{"compound": "EuMg2Sb2", "space_group": "P-3m1", "method": "r2SCAN+rVV10", "rms vibrational amplitude of europium along a single axis at T = 0 K [Å]": 0.039, "rms vibrational amplitude of magnesium along a single axis at T = 0 K [Å]": 0.060, "rms vibrational amplitude of antimony along a single axis at T = 0 K [Å]": 0.039}
{"compound": "BaCo2F6", "space_group": "P-31m", "method": "r2SCAN+U", "volume [A^3/atom]": 15.7}